fluorinated rutile SnO2(110), with 9.3 F per nm², reaction Sn* + 4 F* + 2 SiI4(g) → Sn vacancy + SnF2I2(g) + 2 SiFI3(g) at a top Sn atom (originally bonded to 5 O and 1 F), 1.29 nm² cell
functional: rev-vdW-DF2//r²SCAN+rVV10
remark: r2SCAN+rVV10 missed its lab check on which materials etch; sensitive to the slab's thickness
overall reaction energy, normalized per atom removed: 2.29 eV

AuAl2 (Fm-3m), solute Pd atoms, Δμi ≤ 0 and vacancy E_f ≥ 0 as the only bounds on the rich limits, no limits from other compounds
functional: DFT (r2SCAN)
remark: this method missed its lab check
equilibrium activation energy Q for diffusion via Al vacancies in the Au-rich limit, measured from its lowest-energy site: 2.31 eV
Al-rich equilibrium activation enthalpy of diffusion via V_Al, with its most stable site as the zero of energy: 5.21 eV

Si(100)-(2×1) with 0.5 ML NH2 and 0.5 ML H (one of each on every dimer, NH2 all on one side of the row), band of the C-H stretch of CH2 bonded to C and N (the lower in wavenumber of 2 such; 3 modes per cell) at the reacting site after the step N-H* + Hf(NEtMe)4 → N-Hf(NEtMe)3* + HNEtMe, 1.2 nm² per periodic cell
functional: DFT-PBEsol
remark: not checked against measurements; the product may have lower forms
infrared intensity per cell for polarization perpendicular to the surface: 49 km/mol

sapphire (Al2O3), N at the O position complexed with Si at the Al position, charge state +1, total spin 1/2, approximate point group C1
functional: hybrid DFT (HSE06)
combined contribution of all aluminum atoms to the net spin magnetisation: 0.02 electrons
combined contribution of all nitrogen atoms to the net spin magnetisation: 0.82 electrons
combined contribution of all oxygen atoms to the net spin magnetisation: 0.16 electrons
combined contribution of all silicon atoms to the net spin magnetisation: 0.00 electrons

the reaction PH3* → PH2* + H* on Al/Ru-terminated RuAl(110)
functional: optB88-vdW//rev-vdW-DF2
remark: not checked against measurements
reaction energy E_rxn, non-interacting separate adsorbates: -0.90 eV

trigonal YOF, Pd at the Y position
functional: DFT (r2SCAN)
remark: this charge state isn't settled
palladium Bader net charge at a total defect charge of +3: 1.60 e

clean Cu(111), one impact of a neutral 25 eV Xe atom, normally incident, aimed 0.71 Å from one top-layer Cu atom and 1.90 Å from another, substrate temperature 0 K, depths relative to the highest substrate atom, negative above it
functional: r²SCAN molecular dynamics
remark: one trajectory, not a mean
distance of the incident particle from the nearest target atom 1.3 fs into the simulation: 4.38 angstrom
distance of the incident particle from the nearest target atom 11.6 fs into the simulation: 3.77 angstrom
distance of the incident particle from the nearest target atom 22.3 fs into the simulation: 3.13 angstrom
distance of the incident particle from the nearest target atom 33 fs into the simulation: 2.51 angstrom
distance of the incident particle from the nearest target atom 44.2 fs into the simulation: 1.93 angstrom
distance of the incident particle from the nearest target atom 51.9 fs into the simulation: 1.76 angstrom

vanadium on Mo's site beside O on Te's site in free-standing monolayer 2H-MoTe2
functional: dielectric-dependent range-separated hybrid r²SCAN
remark: a charge is only barely stable
upper limit of the stable charge-state range: 1 e
lower limit of the stable charge-state range: -1 e

an extra Ni atom in amorphous Zr2Al2O7, charge +2, Fermi level at mid-gap, mean over cells' lowest sites
functional: r²SCAN+rVV10 on r²SCAN geometries
remark: not checked against measurements; a learned potential made the glass
dissolution energy relative to bulk Ni: 0.67 eV
solution energy relative to a free Ni atom: -4.18 eV

SiO2(101) (α-cristobalite, single SiOH: 4.9 nm⁻²), C atom (in C5H7NiO2; bonded to O and 2 C; one of 2 alike) of the adsorbed product of the step O-H* + Ni(acac)2 → O-Ni(acac)* + Hacac, coverage 0.61 × 10¹⁴ cm⁻²
functional: r²SCAN+rVV10
remark: the product may have lower forms
bond length d(C-O): 1.27 angstrom
shortest C-C bond distance: 1.41 angstrom
largest bond length d(C–C): 1.50 angstrom
vertical distance above the highest heavy atom of the adsorbate-free surface: 3.2 angstrom

amorphous In-Ga-Zn oxide (In:Ga:Zn = 2:1:3), In atom (bonded to 4 O at 2.04 to 2.12 Å), defect-free, quenched sample 5
functional: r²SCAN with semicore states
remark: such values missed their lab check, which had only other elements; a learned potential made the glass; the sign means little, as η is near 1
¹¹⁵In nuclear quadrupole coupling constant (C_Q): -306 MHz

β-Ga2O3 (C2/m), Mg at the Ga position complexed with a vacancy on the Ga sublattice, on the 4-fold O-coordinated Ga site (mean Ga–O 1.84 Å) and the 6-fold O-coordinated Ga site (mean Ga–O 2.00 Å), magnetic moment 1 μB in the +1 charge state and 2 μB in the 0 state, metastable configuration for charges +1 and 0
functional: DD-r²SCAN
remark: the same atoms are lower as another defect; may be a broken-symmetry spin state; one charge is never the lowest (negative U); the pair isn't bound at some charges; such values missed their lab check
reorganization energy in charge state +1, from the optimized geometry of charge state 0: 1.29 eV
Huang–Rhys factor on the q = +1 potential energy surface, starting from the q = 0 structure: 31
effective phonon frequency ħΩ for charge state +1 in the +1/0 configuration coordinate diagram: 37 meV
reorganization energy in charge state 0, from the optimized geometry of charge state +1: 1.32 eV
Huang–Rhys factor on the q = 0 potential energy surface, starting from the q = +1 structure: 29
effective phonon frequency ħΩ for charge state 0 in the +1/0 configuration coordinate diagram: 40 meV

gaseous TiF4(PH3), name: tetrafluoro(phosphine)titanium
functional: CCSD(T)//ωB97X-D3(BJ)
remark: not checked against measurements
ionisation energy (vertical): 11.43 eV
adiabatic ionisation potential (AIP) for forming the cation as weakly bound fragments: 9.69 eV
vertical first electron affinity: 0.51 eV
AEA (anion consists of loosely bound fragments): 1.59 eV

CF2 on clean GaP(110), associative (non-dissociative) adsorption at 0.80 nm⁻²
functional: rev-vdW-DF2//r²SCAN+rVV10
remark: the same calculation in r2SCAN+rVV10 missed its lab check; a bond of the surface opens
E_ads (negative for stable adsorption): -1.30 eV

the aqueous conversion of [Mn(C6H6O7)(H2O)3] (octahedral, sextet, ligand bound by 1 alcohol OH and 2 carboxyl O, protonated at carboxyl O and coordinated alcohol O) to [Mn(C6H6O7)(H2O)5] (octahedral, sextet, ligand bound by 1 carboxyl O, protonated at alcohol O and carboxyl O), balanced by liquid water; ligand, in any protonation state: citrate
functional: ωB97M-V/SMD//B3LYP-D4 with 12 explicit outer waters and a learned potential's vibrations
remark: not checked against measurements; unsure by about 10 kJ/mol
ΔG° at 25 °C: 15.0 kJ mol⁻¹

ordered In0.25Al0.75As (P-43m), Pb at the Al position, ordered alloy
functional: DD-RSH-CAM
remark: this method missed its lab check on levels
0–0 transition energy for hole capture starting from charge state 0: 1.51 eV
Franck–Condon shift for hole capture at charge 0: 0.21 eV
average vibrational quantum for hole capture by a center of charge 0: 27 meV
lower bound to the Huang-Rhys S factor for hole capture at a centre in charge state 0: 7.7
classical hole capture barrier from the configuration coordinate diagram (initial charge 0): 2.03 eV
PL band maximum ħω_max for radiative capture of a VBM hole in charge state 0: 1.30 eV

homogeneous gas-phase protolytic reaction between InH(CH3)2 and H2 producing InH2(CH3) and CH4
functional: ωB97M-V//ωB97X-D3(BJ)
Eckart tunneling correction factor for the highest transition state at 100 °C: 9.8
Eckart tunneling correction factor for the highest transition state at 200 °C: 3.2
Eckart tunneling correction factor for the highest transition state at 300 °C: 2.1
Eckart tunneling correction factor for the highest transition state at 400 °C: 1.7

wurtzite AlN, Hf at the Al position complexed with Sc at the Al position, charge 0, spin 1/2, about C1 symmetry, nucleus: Al with 4 N at 1.86 to 1.92 Å, 3.05 Å from the atom with the most spin
functional: hybrid DFT (HSE06)
remark: the isotropic part lacks core polarization
a_iso(²⁷Al): -4.00 MHz
²⁷Al anisotropic hyperfine constant b (A∥ = a + 2b): 4.86 MHz

the gas-phase protolysis In(CH3)3 + (CH3)2NNH2 → In(CH3N(CH3)NH)(CH3)2 + CH4
functional: ωB97M-V//ωB97X-D3(BJ)
Eckart tunneling correction factor for the highest transition state at 100 °C: 6.7
Eckart tunneling correction factor for the highest transition state at 200 °C: 2.9
Eckart tunneling correction factor for the highest transition state at 300 °C: 2
Eckart tunneling correction factor for the highest transition state at 400 °C: 1.7

hydroxylated (0001) surface of hexagonal La2O3 with 10.0 OH groups per nm², reaction O-Ti(NMe2)3* + H2O → O-Ti(NMe2)2(OH)* + HNMe2 (co-reactant's ligand exchange; following O-H* + Ti(NMe2)4 → O-Ti(NMe2)3* + HNMe2; the grafted Ti is bonded to one O and one OH of the surface), in-plane supercell area 1.20 nm²
functional: r²SCAN+rVV10
zero-point vibrational energy (ZPVE) correction to the barrier height, measured from the adsorbed state: -0.10 eV
ZPE contribution to the saddle-point energy relative to the separated reactants: 0.00 eV
ZPE shift of the initial-state adsorption energy (before reaction): 0.10 eV
zero-point energy correction to the reaction energy from the separated reactants to the separated products: 0.10 eV

the reaction Zn(C2H5)2* → Zn(C2H5)* + C2H5* on Ir(111) precovered with 1.9 hfac per nm², 1.61 nm² cell, hfac: hexafluoroacetylacetonate
functional: rev-vdW-DF2
remark: further bonds break past the saddle
breaking Zn-C bond distance at the TS: 2.48 angstrom
magnitude of the imaginary frequency at the transition state in the rigid-slab approximation: 36 cm⁻¹
net adsorbate charge at the transition state from Bader analysis: 0.47 e
ΔE_ZPE‡ for the forward reaction: -0.01 eV

clean m-ZrO2(-111), F atom (bonded to C; F-C 1.36 Å) of intact adsorbed hexafluorobutadiene, coverage 0.75 × 10¹⁴ cm⁻²
functional: r²SCAN ΔSCF on r²SCAN+rVV10 geometries
remark: its lab check passed, but had no case like this; at best metastable, as a reacted form is lower
F 1s binding energy (referenced to the vacuum level of the adsorbate-free surface, calibrated to one measured line): 691.77 eV

the aqueous cleavage of the Ti-O bond of Ti(OSiH3)2(OH)-OSiH3 (a cluster model of a silicate of Ti) by HCl, 3 further explicit waters, etchant at 1 mol/L, its parts already together, a path on which the metal first binds the new group
functional: r²SCAN-D4/SMD//B3LYP-D4
remark: this method missed its lab check; includes the metal's uptake of water; the metal may hold too few waters; forms with a further bridge, which can be much lower, were left out
reactant-complex free energy at 25 °C, referenced to the free reactants: -20.0 kJ mol⁻¹
ΔG of TS1 for Ti-Cl bond formation at 25 °C with respect to the separate reactants: 29.7 kJ mol⁻¹
free energy at 25 °C of the intermediate with the bond unbroken and a new non-aqua ligand on the metal centre, relative to the isolated reactants: 7.2 kJ mol⁻¹
Gibbs free energy of TS2 (Ti–O bond cleavage) relative to the separated reactants at 25 °C: 33.1 kJ mol⁻¹
G_rel of the product complex (25 °C, reference: infinitely separated reactants): 10.1 kJ mol⁻¹

a-Ga-Zn-O (cation ratio Ga:Zn = 1:1), O atom (neighbours Ga at 1.81 Å (which has 4 O), Zn at 1.92 Å (4 O), Ga at 1.95 Å (5 O)), melt-quench model no. 4, without defects, 1 eV smearing, energy calibration from the experimental ZnO peak position
functional: r²SCAN with half a core hole
remark: such values missed their lab check; a learned potential made the glass
O K-edge absorption onset at a cross section of 0.25 Mb: 532.58 eV
normalized first moment of the O K-edge XAS spectrum over 528–548 eV: 539.48 eV
X-ray absorption peak energy Ep (O K edge, 1st of 5 peaks): 535.0 eV
O K-edge absorption peak energy (2nd of 5 peaks): 537.1 eV
O K-edge XAS peak energy E_peak (3rd of 5): 540.6 eV
energy position of peak 4 of 5 in the O K-edge X-ray absorption near-edge structure: 544.5 eV